Calculated properties

1. F on O's site in a stack of amorphous HfO2 between W(110) electrodes, 2.1 Å from the outermost atomic plane of the electrode at interface 1, coordinated by 1 Hf and 3 W, 8.8×10¹³ cm⁻²: HSE (remark: one site in one model; the defect moves or rebonds away from this site) Bader electrons gained by the electrode from the defect 0.53, QTAIM atomic charge of F -0.83 e
2. gaseous GaI2⁺, cation of: gallium diiodide: ωB97M-V//ωB97X-D3(BJ) ground-state multiplicity 1
3. La-substituted wurtzite AlN (8.33% of all cation sites) with neighboring c-plane cation layers filled one by one, Al44La4N48 cell at zero stress, uniform ferroelectric switching through the h-BN-like structure: r²SCAN+rVV10 (remark: this method missed its lab check; real films switch at far lower fields) intrinsic coercive field from the maximum slope of the switching path, forward 33.8 MV/cm, intrinsic coercive field from max. dE/dP along the path, backward switching 33.8 MV/cm
4. gaseous Hf(N(CH3)2)3Cp: PBE0-D3(BJ) Hf-N coordination bond length, from central Hf to ligand N 2.043 Å, shortest Hf–C(ligand) distance from the central Hf 2.514 Å, d_max(Hf-C), central Hf to ligand C 2.555 Å, IAO charge on the central Hf 1.34 e, q_Bader of the central Hf 2.39 e
5. the reaction SiH3CH2CHCH2* → SiH2CH2CHCH2* + H* on Si-terminated CoSi2(111): optB88-vdW//rev-vdW-DF2 (remark: the same calculation in rev-vdW-DF2 missed its lab check) transition-state energy relative to the adsorbed reactant 0.56 eV, E_TS − E(gas-phase reactant) -0.04 eV
6. SiBrI* → SiBr* + I* on the Si/Ti-terminated C54-TiSi2(131) surface (lattice parameters a < b < c): rev-vdW-DF2 (remark: this method missed its lab check; a bond is so stretched that an adsorbate may be little more than its pieces; a lower path, on which other bonds change too, may exist; the barrier may be far too high, as the path may not begin at the reactant's lowest pose; the path may not begin at the reactant's pose) transition-state energy relative to the adsorbed reactant 1.08 eV
7. one CO2 molecule on free-standing monolayer h-BN with a triangular nine-atom hole (six B and three N) whose 9 rim atoms each carry one H: RPBE-D3(0) on r²SCAN+rVV10 geometries (remark: r2SCAN+rVV10 missed its lab check on the few such cases measured; partly strain, at r2SCAN+rVV10's lattice constant; only a gas that has settled in a well meets a barrier) E_TS − E_sheet − E_gas for permeation -0.133 eV
8. the gas-phase dissociative electron attachment e⁻ + InHMe → InMe⁻ + H: PBE0-D3(BJ)//ωB97X-D3(BJ) (remark: not checked against measurements) thermodynamic energy threshold E_thr at 0 K 1.15 eV
9. Si occupying Ni sites at a symmetric tilt boundary in CsCl-type NiAl (Σ = 5, boundary plane (210), tilt axis [001]), GB solute coverage = 1.36 atoms nm⁻²: PBEsol + Landauer transport (remark: the same calculation in r2SCAN missed its lab check on pure metals' clean boundaries; may not be converged) additional specific resistance due to the solute 0.069 fΩ m², specific resistance 0.852 fΩ m², mean electron reflection probability 46.5 %, Landauer G/A 0.5464 ×10¹⁵ S/m²
10. hydrogenated amorphous carbon (a-C:H) with 36% H (modelled as C96H54), one triplet O2 molecule, at one cell's bottleneck, in a ring of 21 C atoms, centred 1.44 Å from the nearest atom of the undisturbed glass, closest contact O to H 1.94 Å: r²SCAN on r²SCAN+rVV10 geometries (remark: not checked against measurements; the glass is a bond-switching model; the search can miss sites where the gas takes an electron or reacts) activation energy for permeation, from the gas phase to the top of the easiest path through the glass 1.21 eV
11. electron-impact ion-pair formation from gas-phase Si2H5(NiPr2) yielding rearranged NiPr2⁺ and the Si2H5⁻ anion, parent molecule: (diisopropylamino)disilane: PBE0-D3(BJ)//ωB97X-D3(BJ) (remark: not checked against measurements) thermodynamic energy threshold E_thr at 0 K 6.86 eV
12. a-Si4O5N2, one HCl molecule, closest guest–host pair H···O at 2.05 Å, in one cell's bottleneck, bounded by a ring of 7 Si, 1 N and 6 O and centred 2.02 Å from the nearest atom of the glass without the guest: r²SCAN+rVV10 (remark: a learned potential made the glass; for the intact gas, which may also react with the glass) length of the activated jump 7.2 Å, maximum net displacement of a glass atom in the jump over the barrier 0.3 Å, single-hop migration barrier from the shallower site (coarser settings) 2.60 eV, E_TS − E(deeper site) for that single hop at coarser settings 2.96 eV
13. 4H-SiC(0001) that is otherwise covered with H, reaction SiH2(g) → SiH2* (addition to dangling bonds; one Si atom bonds to the bare site) at a bare Si atom, neighbouring Si capped by H, 0.98 nm² simulation cell: ωB97M-V//r²SCAN+rVV10 with a CCSD(T) cluster correction (remark: not checked against measurements; a structure isn't fully relaxed) reaction energy from separated reactants to product -2.64 eV
14. formation of [WO2(C2H4NO2)(OH)(H2O)] from [WO2(OH)2(H2O)2] and C2H5NO2 in aqueous solution with release of 2 H2O, ligand, in any protonation state: glycinate: DLPNO-CCSD(T)/CBS//B3LYP-D4 plus ωB97M-V/SMD solvation with no outer waters (remark: not checked against measurements, and ωB97M-V/SMD's mean absolute error on binding constants is 8.1 log units) log10(K_eq) at T = 25 °C 5.3
15. polar orthorhombic (Pca21) Hf0.5Zr0.5O2 with Ge on 6.25% of the cation sites, (001) film at -3% biaxial strain, one quasi-random Hf15Zr15Ge2O64 cell, uniform polarization reversal with oxygen crossing the cation planes, through Pbcm: r²SCAN (remark: not checked against measurements) polarisation switching barrier 129.4 meV per formula unit, ΔE between final and initial polarization states, E_final − E_initial, with dopants kept on their original sites 3.4 meV per formula unit, c-axis spontaneous polarization, half the polarization change on switching 73.2 μC/cm²
16. dissociative electron ionisation of an isolated CF3CF=CH2 molecule into CH2CFCF2⁺, atomic fluorine and 2 outgoing electrons, parent molecule: 2,3,3,3-tetrafluoropropene: PBE0-D3(BJ)//ωB97X-D3(BJ) thermodynamic energy threshold E_thr at 0 K 12.89 eV